Simulation summary

With r2SCAN+rVV10, we obtain for a surface As atom (bonded to 3 Ga, and to B of the adsorbate; 0.2 Å below the adsorbate-free surface's top heavy atom) beside intact adsorbed BF3 on bare GaAs(110) (coverage 0.74 per nm²) a d_min(As–Ga) of 2.43 Å, a d_max(As–Ga) of 2.47 Å and an As(surface)-B(adsorbate) bond distance of 2.32 Å.